First-principles data

rev-vdW-DF2//r2SCAN+rVV10 predicts that F-adsorbed W(110) (θ = 21.2 F/nm², initially adsorbate-free surface) (simulation cell with a 0.85 nm² cross-section parallel to the surface) (remark: a rebuilt layer, which a real surface needn't reach; r2SCAN+rVV10 missed its lab check on level shifts) has a surface work function of 5.73 eV and a ΔΦ relative to the unmodified surface of 0.73 eV.

HSE06 predicts that Ta on Mo's site beside a vacancy of Se in free-standing monolayer 2H-MoSe2 (remark: such sites, shapes and spins missed their lab check) has a nearest-neighbor Ta–Se distance in charge state -1 of 2.54 Å, a q_Bader(Ta), charge state -1 of 1.53 e, a total magnetic moment (spin only) in charge state -2 of 1 μB, a nearest-neighbor Ta–Se distance in charge state -2 of 2.53 Å and a q_Bader(Ta), charge state -2 of 1.51 e.

r2SCAN on r2SCAN+rVV10 geometries gives an O atom (bonded to H and C, and to Ru of the surface; donating an H bond to O) of intact adsorbed EtOH on O-precovered Ru(0001) (0.25 ML, hcp sites, 2×2) (adsorbed at a surface density of 0.99 × 10¹⁴ per cm²) a net Bader charge of the oxygen atom in the ground state of -1.19 e, a net Bader charge of the core-ionized oxygen atom, core-hole charge included of -0.79 e and a number of electrons gained by the adsorbate on core-hole formation from Bader analysis, which overestimates the charge transfer of 0.30.

DD-PBE0 predicts that an O vacancy holding two H in amorphous In-Ga-Zn oxide (In:Ga:Zn = 3:1:1) (mean over sites) (remark: a learned potential made the glass; not checked against measurements) has a reaction energy of H2 gas with the vacancy to fill it, per H atom, charge 0 empty and 0 filled, Fermi level at the conduction band edge (CBM), negative if favorable of 0.21 eV and a reaction energy of H2 gas with the vacancy to fill it, per H atom, charge +2 empty and 0 filled, Fermi level at the conduction band edge (CBM), negative if favorable of 0.04 eV.